orthorhombic ordered NbW0.5Mo0.5 in Pmmm
functional: PET-OMAD-S (machine-learned potential)
G_VRH: 63.42 GPa
aggregate Young's modulus Y (VRH): 172.8 GPa
ν (Hill average): 0.363
longitudinal sound speed in the polycrystalline material: 4.997 km/s
vt (polycrystal): 2.320 km/s
Debye temperature from elastic constants: 306.2 K

rhombohedral AuSbF6 in R-3
functional: SevenNet-l3i5 (machine-learned potential)
G_VRH: 3.19 GPa
aggregate Young's modulus Y (VRH): 8.51 GPa
elastic stiffness constant C11: 11.89 GPa
elastic stiffness constant C12: 5.09 GPa
elastic stiffness constant C13: 7.41 GPa
elastic stiffness constant C33: 16.38 GPa

orthorhombic ordered Sc0.25In0.5Al0.25N in Cmmm
functional: SevenNet-0 (machine-learned potential)
G_VRH: 79.44 GPa
aggregate Young's modulus Y (VRH): 209.2 GPa
ν (Hill average): 0.317
longitudinal sound speed in the polycrystalline material: 6.834 km/s
vt (polycrystal): 3.537 km/s
Debye temperature from elastic constants: 519.4 K

rhombohedral ordered Ge0.7Si0.3 in R3m
functional: GFN1-xTB (tight binding)
G_VRH: 37.19 GPa
aggregate Young's modulus Y (VRH): 95.42 GPa
elastic stiffness constant C11: 127.9 GPa
elastic stiffness constant C12: 49.07 GPa
elastic stiffness constant C13: 43.23 GPa

monoclinic Li2CdSnSe2Te2 in C2
functional: SevenNet-0 (machine-learned potential)
G_VRH: 8.85 GPa
aggregate Young's modulus Y (VRH): 23.69 GPa
ν (Hill average): 0.338
longitudinal sound speed in the polycrystalline material: 2.814 km/s
vt (polycrystal): 1.392 km/s
Debye temperature from elastic constants: 149.9 K

rhombohedral BaMg2As2O8 in R-3
functional: SevenNet-l3i5 (machine-learned potential)
G_VRH: 40.54 GPa
aggregate Young's modulus Y (VRH): 99.07 GPa
elastic stiffness constant C11: 164.4 GPa
elastic stiffness constant C12: 56.66 GPa
elastic stiffness constant C13: 31.15 GPa
elastic stiffness constant C33: 55.14 GPa

LaZrNi2Ge2 in P-3m1
functional: MACE-MPA-0 (machine-learned potential)
G_VRH: 53.42 GPa
aggregate Young's modulus Y (VRH): 136.3 GPa
elastic stiffness constant C11: 206.6 GPa
elastic stiffness constant C12: 72.04 GPa
elastic stiffness constant C13: 57.61 GPa
elastic stiffness constant C33: 141.9 GPa

orthorhombic ordered Hf0.25Zr0.5Ti0.25O2 in Cmmm
functional: PET-OMAD-S (machine-learned potential)
G_VRH: 73.66 GPa
aggregate Young's modulus Y (VRH): 197.8 GPa
ν (Hill average): 0.342
longitudinal sound speed in the polycrystalline material: 7.048 km/s
vt (polycrystal): 3.451 km/s
Debye temperature from elastic constants: 503.9 K

cubic MoNi3 in Pm-3n
functional: DFT (PBEsol)
G_VRH: 41.96 GPa
aggregate Young's modulus Y (VRH): 119.3 GPa
elastic stiffness constant C11: 474.3 GPa
elastic stiffness constant C12: 141.8 GPa
elastic stiffness constant C44: 7.86 GPa
ν (Hill average): 0.421

Sn3Se4 in Pbam
functional: PET-MAD-S 1.6 (machine-learned potential)
remark: doubtful: it relaxed to a cell whose proportions differ from the given one's by over 8%
G_VRH: 14.81 GPa
aggregate Young's modulus Y (VRH): 36.29 GPa
ν (Hill average): 0.225
longitudinal sound speed in the polycrystalline material: 2.816 km/s
vt (polycrystal): 1.677 km/s
Debye temperature from elastic constants: 177.3 K

orthorhombic LaAg2Au2In in Imm2
functional: MACE-MPA-0 (machine-learned potential)
G_VRH: 18.36 GPa
aggregate Young's modulus Y (VRH): 50.86 GPa
highest zone-center phonon frequency of the computed cell: 190.4 cm^-1
ν (Hill average): 0.385
longitudinal sound speed in the polycrystalline material: 2.980 km/s
vt (polycrystal): 1.287 km/s

cubic ordered RbCd0.5Zn0.5F3 in Fm-3m
functional: DFT (PBEsol)
G_VRH: 29.74 GPa
aggregate Young's modulus Y (VRH): 78.19 GPa
elastic stiffness constant C11: 121.7 GPa
elastic stiffness constant C12: 44.53 GPa
elastic stiffness constant C44: 24.97 GPa
ν (Hill average): 0.315

hexagonal CsLiTe in P-6m2
functional: PET-OMAD-S (machine-learned potential)
G_VRH: 10.27 GPa
aggregate Young's modulus Y (VRH): 25.77 GPa
elastic stiffness constant C11: 35.66 GPa
elastic stiffness constant C12: 14.57 GPa
elastic stiffness constant C13: 7.49 GPa
elastic stiffness constant C33: 29.59 GPa

tetragonal ZrAlZn in I4mm
functional: PET-MAD-S 1.6 (machine-learned potential)
G_VRH: 38.52 GPa
aggregate Young's modulus Y (VRH): 102.2 GPa
elastic stiffness constant C11: 137.6 GPa
elastic stiffness constant C12: 79.93 GPa
elastic stiffness constant C13: 69.62 GPa
elastic stiffness constant C33: 175.2 GPa

trigonal TiSi5C6 in P3m1
functional: PET-MAD-S 1.6 (machine-learned potential)
G_VRH: 139.5 GPa
aggregate Young's modulus Y (VRH): 339.5 GPa
elastic stiffness constant C11: 435.5 GPa
elastic stiffness constant C12: 106.9 GPa
elastic stiffness constant C13: 61.71 GPa
elastic stiffness constant C33: 467.1 GPa

cubic MgZnSn in F-43m
functional: PET-OMat-S (machine-learned potential)
G_VRH: 13.85 GPa
aggregate Young's modulus Y (VRH): 37.37 GPa
elastic stiffness constant C11: 51.78 GPa
elastic stiffness constant C12: 35.84 GPa
elastic stiffness constant C44: 20.06 GPa
ν (Hill average): 0.349

Hf4TaNbC6 in C2/m
functional: PET-OMat-S (machine-learned potential)
G_VRH: 179.8 GPa
aggregate Young's modulus Y (VRH): 435.1 GPa
ν (Hill average): 0.210
longitudinal sound speed in the polycrystalline material: 6.351 km/s
vt (polycrystal): 3.847 km/s
Debye temperature from elastic constants: 551.8 K

monoclinic Na3Ti2CoO6 in C2/m
functional: SevenNet-0 (machine-learned potential)
G_VRH: 45.12 GPa
aggregate Young's modulus Y (VRH): 117.6 GPa
highest zone-center phonon frequency of the computed cell: 491.1 cm^-1
mixing enthalpy with respect to R-3m NaCoO2 and R-3m NaTiO2: -217.1 meV per atom
ν (Hill average): 0.304
longitudinal sound speed in the polycrystalline material: 6.258 km/s

tetragonal Ga2Al4P3Sb3 in P-4m2
functional: PET-MAD-S 1.6+D3(BJ) (machine-learned potential)
G_VRH: 36.09 GPa
aggregate Young's modulus Y (VRH): 91.30 GPa
elastic stiffness constant C11: 119.6 GPa
elastic stiffness constant C12: 25.93 GPa
elastic stiffness constant C13: 47.90 GPa
elastic stiffness constant C33: 99.81 GPa

orthorhombic Sc4Y3N7 in Immm
functional: DFT (PBEsol)
G_VRH: 141.3 GPa
aggregate Young's modulus Y (VRH): 339.9 GPa
ν (Hill average): 0.203
longitudinal sound speed in the polycrystalline material: 8.573 km/s
vt (polycrystal): 5.236 km/s
Debye temperature from elastic constants: 741.1 K

In2AlP2As in I-4m2
functional: PET-OMAD-S (machine-learned potential)
G_VRH: 30.66 GPa
aggregate Young's modulus Y (VRH): 79.68 GPa
elastic stiffness constant C11: 115.3 GPa
elastic stiffness constant C12: 31.72 GPa
elastic stiffness constant C13: 52.54 GPa
elastic stiffness constant C33: 92.04 GPa

monoclinic YClBr2 in C2/m
functional: PET-MAD-S 1.6+D3(BJ) (machine-learned potential)
G_VRH: 5.92 GPa
aggregate Young's modulus Y (VRH): 14.88 GPa
ν (Hill average): 0.257

Cd3ZnSe2Te2 in P3m1
functional: vdW-DF2
G_VRH: 12.69 GPa
aggregate Young's modulus Y (VRH): 33.86 GPa
elastic stiffness constant C11: 51.31 GPa
elastic stiffness constant C12: 27.90 GPa
elastic stiffness constant C13: 21.37 GPa
elastic stiffness constant C33: 63.54 GPa

tetragonal indium phosphate in I4_1/amd
functional: PET-OMAD-S (machine-learned potential)
G_VRH: 62.34 GPa
aggregate Young's modulus Y (VRH): 164.1 GPa
elastic stiffness constant C11: 236.1 GPa
elastic stiffness constant C12: 41.34 GPa
elastic stiffness constant C13: 125.6 GPa
elastic stiffness constant C33: 384.4 GPa

hexagonal BaGeTeO6 in P-6c2
functional: SevenNet-l3i5 (machine-learned potential)
G_VRH: 41.71 GPa
aggregate Young's modulus Y (VRH): 108.4 GPa
elastic stiffness constant C11: 195.8 GPa
elastic stiffness constant C12: 93.67 GPa
elastic stiffness constant C13: 42.22 GPa
elastic stiffness constant C33: 113.4 GPa

rhombohedral Ag2TeI6 in R-3
functional: DFT-LDA
G_VRH: 9.78 GPa
aggregate Young's modulus Y (VRH): 25.71 GPa
elastic stiffness constant C11: 42.84 GPa
elastic stiffness constant C12: 18.31 GPa
elastic stiffness constant C13: 15.98 GPa

triclinic InB3AsPSb2 in P1
functional: DFT (PBEsol)
G_VRH: 65.57 GPa
aggregate Young's modulus Y (VRH): 160.7 GPa
highest zone-center phonon frequency of the computed cell: 660.2 cm^-1
mixing enthalpy with respect to C2 InB3P2Sb2 and C2 InB3As2Sb2: 0.741 meV per atom
ν (Hill average): 0.225
estimated Vickers hardness (empirical correlation): 9.902 GPa

orthorhombic Ca2Au2CoNiP4 in C222
functional: PET-OMat-S (machine-learned potential)
G_VRH: 26.92 GPa
aggregate Young's modulus Y (VRH): 74.12 GPa
ν (Hill average): 0.377
longitudinal sound speed in the polycrystalline material: 4.360 km/s
vt (polycrystal): 1.940 km/s
Debye temperature from elastic constants: 255.4 K

rhombohedral BaRhZn2 in R3m
functional: PET-MAD-S 1.6 (machine-learned potential)
G_VRH: 20.93 GPa
aggregate Young's modulus Y (VRH): 55.59 GPa
elastic stiffness constant C11: 114.1 GPa
elastic stiffness constant C12: 54.38 GPa
elastic stiffness constant C13: 23.24 GPa
elastic stiffness constant C33: 75.96 GPa

tetragonal BaGaGeF in P4/nmm
functional: SevenNet-0 (machine-learned potential)
G_VRH: 13.45 GPa
aggregate Young's modulus Y (VRH): 36.45 GPa
elastic stiffness constant C11: 72.44 GPa
elastic stiffness constant C12: 33.31 GPa
elastic stiffness constant C13: 35.23 GPa
elastic stiffness constant C33: 41.67 GPa

orthorhombic B2NP in Pmn2_1
functional: DFT-LDA
G_VRH: 212.7 GPa
aggregate Young's modulus Y (VRH): 491.6 GPa
ν (Hill average): 0.155
estimated Vickers hardness (empirical correlation): 32.12 GPa
longitudinal sound speed in the polycrystalline material: 12.59 km/s

trigonal Y2S2Te in P-3m1
functional: MACE-MPA-0 (machine-learned potential)
G_VRH: 24.93 GPa
aggregate Young's modulus Y (VRH): 65.98 GPa
elastic stiffness constant C11: 94.12 GPa
elastic stiffness constant C12: 51.56 GPa
elastic stiffness constant C13: 45.31 GPa
elastic stiffness constant C33: 88.51 GPa